Compound	Symmetry	Case	Theory	Remark	⁹¹Zr dipolar hyperfine term T (A∥ = a_iso + 2T) [MHz]
monoclinic ZrO2	P21/c	complex of Ta replacing Zr and N replacing O, charge -1, spin 1/2, on the O site with 4 Zr at a mean 2.21 Å, about C1 symmetry, nucleus: Zr with 7 O at 2.05 to 2.29 Å, 3.48 Å from the atom with the most spin	r2SCAN on HSE06 geometries	hardly checked against measurements for such a metal; the isotropic part lacks core polarization; in a test radical the isotropic part was over 25% off the all-electron value	0.55
HfZrO4	Pc	Rh replacing Hf, polar orthorhombic phase, Hf and Zr in alternate (001) planes, charge +1, spin 1, about C1 symmetry, nucleus: Zr with 7 O at 2.06 to 2.28 Å, 3.64 Å from the atom with the most spin	DD-PBE0 on HSE06 geometries	hardly checked against measurements for such a metal; the isotropic part lacks core polarization	-1.03